LDA gives antipolar o-ZrO2 (Pbca) with 6.25% Nd cation substitution compensated by 1.56% vacancies on the O sublattice (0% biaxial strain relative to the polar phase's (111) plane, lowest-energy orientation for this phase, one Zr30Nd2O63 SQS cell) (remark: not checked against measurements) an energy relative to the polar orthorhombic Pca2_1 film of -7.4 meV per formula unit.

LDA predicts that tetragonal (P42/nmc) HfO2 with Er on 6.25% of the cation sites and compensating vacancies on 1.56% of the O sites (clamped to the polar phase's (001) plane at -2% biaxial strain, in its own lowest orientation, one quasi-random Hf30Er2O63 cell) (remark: the same calculation in r2SCAN+rVV10 missed its lab check) has an energy relative to the polar orthorhombic Pca2_1 film of 17.1 meV per formula unit.

LDA predicts that antipolar o-ZrO2 (Pbca) with 12.5% Gd cation substitution compensated by 3.12% vacancies on the O sublattice (+2% biaxial strain relative to the polar phase's (001) plane, lowest-energy orientation for this phase, one Zr28Gd4O62 SQS cell) (remark: not checked against measurements; a more distorted form of the stress-free polar phase is lower) has an energy relative to the polar orthorhombic Pca2_1 film of -28.0 meV per formula unit.

r²SCAN predicts that antipolar orthorhombic (Pbca) Hf0.5Zr0.5O2 with La on 12.5% of the cation sites and compensating vacancies on 3.12% of the O sites (clamped to the polar phase's (001) plane at +2% biaxial strain, in its own lowest orientation, one quasi-random Hf14Zr14La4O62 cell) (remark: not checked against measurements; the polar phase is strongly distorted) has an energy relative to the polar orthorhombic Pca2_1 film of -5.5 meV per formula unit.